First-principles data

orthorhombic ordered Fe3Al0.5Ga0.5 (space group Pmmn), superlattice with 2/2 periodicity | DFT (r2SCAN) | average DOS within approximately ±0.4 eV of the Fermi level: 0.749 states/eV per atom | spin polarization P close to the Fermi level: -53.17 % | maximum site-projected spin moment: 2.514 μB
orthorhombic Ge2 Ir1 Rh1 (space group Pmc21), superlattice with 1/1 periodicity | r2SCAN+SOC | average DOS within approximately ±0.4 eV of the Fermi level: 0.475 states/eV per atom